Calculated properties

orthorhombic protactinium tin oxide (Pa2SnO6) in Cmcm by r²SCAN → bulk elastic modulus 51 GPa